DFT results

Within r²SCAN, the 193Ir Mössbauer spectrum of ZrIr6Zn5 in Cmmm is found to have an average Mössbauer isomer shift (IS) referenced to iridium metal of -0.78 mm/s.